* AsSeSi (space group P-1): r²SCAN+rVV10 average volume per atom 25 Å³ per atom